DFT results

According to LAK on r2SCAN geometries, an In atom (bonded to 6 O and 1 H; to 6 O without the defect; 2.32 Å from the defect) at interstitial H (charge -1; as H on metal; nearest metals In at 1.8 Å, In at 2.3 Å, Ga at 2.4 Å, Ga at 2.6 Å and Ga at 2.9 Å) in amorphous In-Ga oxide (In:Ga = 3:1) (remark: such values missed their lab check, which had only other elements; a learned potential made the glass; it may ionize in a larger cell; usually not the lowest form at this charge) has a ¹¹⁵In quadrupolar coupling constant C_Q of 244 MHz. According to B3LYP-D4/C-PCM, the first intermediate in the aqueous cleavage of the Si-O bond of Si(CH3)2(OH)-OSiH3 (a cluster model of a low-k organosilicate) by HF with HCl (3 further explicit waters, etchant at 1 mol/L, its parts already together, associative path; at this point: adduct) has a r(Si–O_leaving) of 1.711 Å, a d(Si–F) of the new bond of 1.710 Å and an angle between the newly bound group and the leaving group at the reaction center of 92 degrees. According to r2SCAN+rVV10, a slab model of the orthorhombic Pca21 ZrO2 (001) surface (free-standing, 6 cation layers) (polar axis c, with 1 × (O²⁻ added on the positive face and O²⁻ taken off on the negative face) per 27 Å² cell, faces named by its polarization as cut) (remark: not checked against measurements; the film left that phase as it relaxed, and what it became depends on the search) has a half the slab's total excess 2D stress along the 5.06 Å lattice vector (tensile positive) of 0.82 N/m, an excess in-plane normal force per unit width per face perpendicular to the 5.06 Å cell edge (positive in tension) of 4.56 N/m and an absolute excess shear stress per surface along the 5.06 Å lattice vector of 5.12 N/m. At the HSE06 level, C(Si)–P(Si) in 4H-SiC (most stable configuration of each charge state) (remark: not checked against measurements) shows a lowest eigenvalue of the elastic dipole tensor in charge state -1, with the Fermi level at the VBM (positive for lattice expansion) of -18.3 eV, an intermediate principal double-force moment of the defect (elastic dipole, positive = expansive), charge -1, Fermi level at the top of the valence band of -15.2 eV and a largest principal elastic dipole component, q = -1, Fermi level referenced to and set at the VBM (positive sign for lattice dilation) of 3.2 eV. At the ωB97M-V/C-PCM//B3LYP-D4 level, the aqueous cleavage of the Si-C bond of Si(OH)3-C2H5 (a cluster model of a low-k film, as made or after a plasma) by HF2⁻ (3 further explicit waters, etchant at 1 mol/L, associative path) (remark: this method missed its lab check; the change with temperature is unreliable) shows a log10 of the per-bond transition state theory rate in s⁻¹ at 80 °C in 1 M etchant of -13.2. At the r2SCAN level, a Zn atom (bonded to 4 O; 3.95 Å from the defect) at an O vacancy (charge +2; the missing O was bonded to 1 In and 3 Zn; nearest metals Zn at 2.2 Å, Zn at 2.2 Å, In at 2.6 Å, Zn at 2.6 Å and Zn at 3.5 Å) in indium zinc oxide (amorphous, 1 In per 3 Zn) (remark: not checked against measurements; a learned potential made the glass; without the cell's charged background, about 0.2 eV higher per unit of positive charge; with the core hole its sign may differ) shows a Zn 1s BE shift (initial state only) vs. mean Zn BE of the defect-free film of 0.08 eV and an initial-state Zn 1s core-level binding energy shift relative to the same atom in the defect-free structure of 0.04 eV. At the PBE0-D3(BJ) on r2SCAN+rVV10 geometries level, the reaction Mg-O + H2 → Mg-H + H-O of one molecule with one Mg-O bond in amorphous-phase MgSiO3 (at a 2.02 Å bond chosen for low product energy, attacked Mg: 5 O, leaving O: 1 Si + 2 Mg at 91° and 137° to the bond) (remark: a learned potential made the glass) shows a computed Eg (Γ point, unreacted cell without the molecule) of 5.90 eV, a computed Γ–Γ gap of the periodic cell at the reactant-complex geometry of 5.97 eV, a computed transition-state band gap at Γ of 5.31 eV and a computed Γ–Γ gap of the periodic cell in the product configuration of 6.59 eV. According to PBE0-D3(BJ)/SMD//B3LYP-D4, the aqueous Hf(OH)3-OHf(OH)3 + H3PO4 reaction (Hf–O cleavage, HfO2 cluster model) (no extra explicit H2O, [etchant] = 1 M, pathway where the new group coordinates to the metal first) (remark: this method missed its lab check; the metal has fewer neighbors than in many solids, so may react far more easily than its film; the metal may hold too few waters; ωB97M-V's barriers on metals are below measured ones; forms with a further bridge, which can be much lower, were left out) has an activation free energy at 25 °C (largest rise from the reactants or any earlier minimum, on or off the pathway) of 60.2 kJ mol⁻¹ and a log10 of the per-bond transition state theory rate in s⁻¹ at 25 °C in 1 M etchant of 2.3. According to r2SCAN+rVV10, an In atom (in CH3In; bonded to C, and to 4 Cu of the surface) of reacted InMe3 (split into CH3In (on Cu) and 2 × CH3 (on Cu)) on clean Cu(100) surface (at a coverage of 0.99/nm²) (remark: other products may be lower) has an In-C bond distance of 2.16 Å, a shortest adsorbate–surface In–Cu distance of 2.52 Å, a longest In–Cu bond length to the surface of 2.83 Å and a vertical distance above the highest heavy atom of the adsorbate-free surface of 2.0 Å. According to r2SCAN, an O atom (bonded to 1 In and 2 Zn; 2.90 Å from the defect) at an O vacancy (charge 0; the missing O was bonded to 2 Ga and 1 Zn; nearest metals Ga at 1.5 Å, Ga at 1.7 Å, Zn at 2.0 Å, Zn at 3.5 Å and Ga at 3.6 Å) in amorphous 1:1:2 indium-gallium-zinc oxide (remark: such values missed their lab check; a learned potential made the glass) has a ¹⁷O NMR quadrupolar coupling parameter C_Q of 3.55 MHz and an electric-field-gradient (EFG) asymmetry η of 0.55. According to harmonic transition-state theory on rev-vdW-DF2, the breakup of surface-bound SiH3Br into an adsorbed SiH3 fragment and one bromine adatom on the scandium/silicon-terminated (010) face of ScSi (c the shortest axis, b the longest) (remark: this method missed its lab check on barriers; the saddle has no imaginary mode on a rigid slab; it probably has a faster way to split; the saddle is mainly another motion than the bond's breaking) has a base-10 logarithm of the forward reaction rate constant in s⁻¹ at 200 °C of 12.1, a base-10 logarithm of the forward reaction rate constant in s⁻¹ at 300 °C of 12.2, a base-10 logarithm of the forward reaction rate constant in s⁻¹ at 400 °C of 12.2, a log10(k_rev/s⁻¹) at 300 °C, per site at unit coverages of 1.3 and a base-10 logarithm of the reactive sticking coefficient at 300 °C of 0.0. At the HSE06 at r2SCAN's lattice level, Al(Ga)–Be(Ga) in GaN (charge 0, Cs symmetry, local vibrational mode: the 2nd highest of 8) (remark: may lie within the host's longitudinal optical band) shows a harmonic frequency of 782 cm⁻¹. At the PBEsol ΔSCF on r2SCAN+rVV10 geometries level, a Si atom (bonded to 3 H and Si, and to O and Hf of the surface) of intact adsorbed Si2H6 on bare monoclinic HfO2(001) (coverage 0.95 per nm²) (remark: its lab check passed, but had no case like this; the surface is metastable, as it has a lower form; at best metastable, as a reacted form is lower; a bond of the surface opens) shows a Si 2p3/2 binding energy (referenced to the vacuum level of the adsorbate-free surface, calibrated to one measured line) of 106.83 eV. At the r2SCAN molecular dynamics level, the recoil ejection of TiF from the surface of TiN (100) (bare starting surface, added fluorine coverage 8.4 nm⁻²) (10.97 eV of recoil energy imparted along the outward normal to the entire TiF moiety, attached via 5 Ti–N bonds with its Ti lying 1.77 Å beneath the topmost atom, 0.71 nm² simulation cell, 0 K, single run) shows a magnetization integrated over the atomic spheres of the TiF at 85.65 fs of 1.70 Bohr magnetons, a magnetization integrated over the atomic spheres of the TiF at 102.09 fs of 1.74 Bohr magnetons, a magnetization integrated over the atomic spheres of the TiF at 121.74 fs of 1.84 Bohr magnetons, a magnetization integrated over the atomic spheres of the TiF at 144.2 fs of 1.89 Bohr magnetons and a magnetization integrated over the atomic spheres of the TiF at 169.46 fs of 1.89 Bohr magnetons. At the r2SCAN+rVV10 level, Sr/Si co-doped zinc-blende AlN (12.5% Sr and 12.5% Si, as fractions of cation sites) (fully relaxed Al36Sr6Si6N48 supercell, one special quasi-random structure) shows a V per cation of 22.42 Å^3. According to r2SCAN, fluorine substituting for oxygen in amorphous gallium zinc oxide with Ga:Zn = 1:1 (O site, d(Ga–O) = 1.85, 1.89 Å and d(Zn–O) = 1.97 Å in the defect-free cell) (remark: a learned potential made the glass; not checked against measurements; one site in one model; a lower form exists) has a Fermi level, counted upwards from the conduction band minimum, at which the ion takes two electrons and parts into a neutral O vacancy and a distant ion (charge +1) of 0.41 eV.